Calculated properties

Task: estimate the HSE06 result for substitutional O on the N site next to substitutional O on the N site in h-boron nitride (at the measured lattice, charge +1, spin 1/2, about Cs symmetry, nucleus: N with 3 B at 1.44 Å, 3.11 Å from the atom with the most spin).
Answer: principal ¹⁴N hyperfine value (smallest in size) 7.46 MHz, principal ¹⁴N hyperfine value (middle in size) 7.46 MHz, principal ¹⁴N hyperfine value (largest in size) 13.2 MHz and core-polarization part of the isotropic ¹⁴N hyperfine coupling -1.56 MHz

Q: What does HSE06 give for the N self-interstitial next to substitutional B on the Al site in wurtzite aluminium nitride (P6_3mc) (charge +2, spin 1/2, about Cs symmetry, nucleus: N with 1 B at 1.47 Å and 3 Al at 1.91 to 2.05 Å, 2.38 Å from the atom with the most spin, mean of 2 alike)?
A: The principal ¹⁴N hyperfine value (smallest in size) is 3.86 MHz, the principal ¹⁴N hyperfine value (middle in size) is 3.91 MHz, the principal ¹⁴N hyperfine value (largest in size) is 9.09 MHz and the core-polarization part of the isotropic ¹⁴N hyperfine coupling is -1.52 MHz.

Task: estimate the HSE06 result for Ge on Ga's site next to Li on Ga's site in wurtzite GaN (P63mc) (charge 0, spin 1/2, about Cs symmetry, nucleus: N with 4 Ga at 1.94 to 1.96 Å, 2.99 Å from the atom with the most spin, mean of 2 alike).
Answer: principal ¹⁴N hyperfine value (smallest in size) 1.68 MHz, principal ¹⁴N hyperfine value (middle in size) 1.72 MHz, principal ¹⁴N hyperfine value (largest in size) 9.21 MHz and core-polarization part of the isotropic ¹⁴N hyperfine coupling -2.39 MHz